Computed values

GAM predicts that the (010) surface of Fe₂P₂O₇ in P2₁/c (9.8-Å-thick slab) has a valence band maximum below the vacuum level of 4.34 eV.
r2SCAN predicts that Ag₂HgGeS₂Se₂ in Fmm2 (remark: doubtful: the gap is so narrow that the bands may be inverted) has a me* of 0.05 m₀.
HSE06 predicts that V₈Ir in I4/mmm has a density of electronic states g(E) within roughly 0.2 eV on either side of the Fermi level of 0.861 states/eV per atom.
HSE12s gives the (10-10) surface of TaMo₇ in R-3m (6.4-Å-thick slab) a density of electronic states g(E) within roughly 0.2 eV on either side of the Fermi level of 0.679 states/eV per atom.
GW (G₀W₀@HSE06) predicts that Al₅As₂Sb₃ in Cm has a calculated band gap of 1.68 eV.
SevenNet-0 (machine-learned potential) predicts that P substituting for Se (P_Se) (site 3 of 3) in Cd₂Hg₃Se₃Te₂ in Cm (1 out of 9) has a substitution energy of 0.88 eV.
r2SCAN+D3(BJ) predicts that a neutral Ti vacancy in TiNb4C4 in I4/m (36-atom cell) has a density of electronic states g(E) within roughly 0.4 eV on either side of the Fermi level of 0.317 states/eV per atom.
HSE06 gives Ga substituting for Ge (Ga_Ge) in Co₆BGe₂ in P-62m (1 out of 6) (remark: doubtful: the cells may be in different spin or electronic states, so their differences needn't come from the stated change) a density of electronic states g(E) within roughly 0.4 eV on either side of the Fermi level of 0.203 states/eV per atom, a spin polarisation of the electronic states near the Fermi level of -22.85 %, a total spin moment ms of the cell of 25.76 μB and a largest single-site spin moment (m_max) of 1.739 μB.
r2SCAN gives LaY₃Sc₄Pt₈ in I4/mmm (remark: doubtful) a ΔH_mix relative to YScPt₂ (P4/mmm) and LaScPt₂ (P4/mmm) of 6.534 meV/atom.
PBEsol gives BaCo₂Ga₃ in Cmcm a unit-cell edge length a of 10.51 Å, a lattice parameter b of 7.513 Å and a unit-cell edge length c of 5.214 Å.
BEEF-vdW predicts that AlB2-type TaB₂ has a density of electronic states g(E) within roughly 0.4 eV on either side of the Fermi level of 0.337 states/eV per atom.
PBEsol predicts that In₂AlBSb₄ in Amm2 has a density of electronic states g(E) within roughly 0.4 eV on either side of the Fermi level of 0.111 states/eV per atom.
LDA predicts that As substituting for Te (site 1 of 5) in Pb6SnSe2Te5 in I4mm (20% As) (remark: doubtful) has a total spin moment ms of the cell of 0.000 μB and a largest single-site spin moment (m_max) of 0.000 μB.
r2SCAN+D3(BJ)-ATM predicts that a neutral H vacancy in CaCdPH in P63mc (32-atom cell) has a total spin moment ms of the cell of 1 μB and a largest single-site spin moment (m_max) of 0.113 μB.
PET-OMat-S (machine-learned potential) gives a neutral P vacancy defect (Vac_P) (site 2 of 3) in Al₈P₃As₄Sb in Pm (supercell size: 64 atoms, reference: pure elements) an energy of formation of 3.60 eV.
r2SCAN predicts that the (110) surface of Hf₃ZrFe₄ in P4/mmm (4.4-Å-thick slab) (remark: doubtful) has a density of electronic states g(E) within roughly 0.2 eV on either side of the Fermi level of 0.965 states/eV per atom.
EAM (force field) gives the (110) surface of MgZrPtPd in F-43m (11.4-Å-thick slab) a specific surface energy of 1.46 J/m².
PBEsol predicts that the (110) surface of VCr in Imma (4.7-Å-thick slab) has a WF of 4.07 eV.
rev-vdW-DF2 predicts that the (11-20) surface of LaHg₂ in P6/mmm (5.0-Å-thick slab) has a calculated band gap of 0.00 eV.
rMS-RPBEl gives a neutral native C interstitial (Cᵢ) in MgB₂C₂ in Pnnm (supercell size: 60 atoms, reference: pure elements) (remark: doubtful: it includes the strain energy of another functional's geometry) an energy of formation of 4.43 eV.
r2SCAN+rVV10 gives Cu6ZnO8 in Fm-3m a density of electronic states g(E) within roughly 0.4 eV on either side of the Fermi level of 0.451 states/eV per atom.
AM05 gives Ba4Cu3O6Se in Im-3m a density of electronic states g(E) within roughly 0.4 eV on either side of the Fermi level of 0.176 states/eV per atom.
HSE06 gives AgVO₃ in C2/c (remark: doubtful: this method may have relaxed the cell to another structure than the given one) a calculated largest energy gap near the Fermi level of 3.519 eV and a calculated E_LUMO − E_HOMO of 3.519 eV.
r2SCAN gives the (10-10) surface of LiLaAg₂P₂ in P-3m1 (11.1-Å-thick slab) an electron affinity χ of 4.42 eV.